Simulation summary

## cristobalite-like germanium diselenide (space group I-42d), Er-on-Ge substitution
hybrid DFT (HSE06) results
distance from the Er atom to its nearest neighbour, Se (charge +1): 2.68 Å
displacement of the Er atom from the lattice site (charge +1): 1.90 Å
distance from the Er atom to its nearest neighbour, Se (charge -1): 2.69 Å
displacement of the Er atom from the lattice site (charge -1): 0.02 Å